Computed values

| Crystal | Symmetry | System | Theory | Remark | First-shell ⟨d⟩ at the Ge site [Å] |
|---|---|---|---|---|---|
| CF3GeI3 | C2/m | - | rVV10 | - | 2.066 |
| GeNiPtSi3 | Pm | - | DFT-r2SCAN | - | 2.796 |
| Ca2Ge3LaPdPt2 | Amm2 | on the lattice of Ca2LaPt2PdSn3 | DFT-PBEsol | doubtful: the result may have an error that comes from the set-up or the analysis | 2.997 |
| BaGe2O5 | C2/m | - | DFT-r2SCAN | - | 1.963 |
| InGeSb | Cm | - | DFT-PBEsol | - | 3.097 |
| AuGe4P2 | C2/m | - | DFT-r2SCAN | - | 2.559 |
| Al2CoGe2 | C2/m | - | DFT-r2SCAN | - | 2.751 |
| Ge5Se7 | C2/m | - | DFT-PBEsol | - | 2.768 |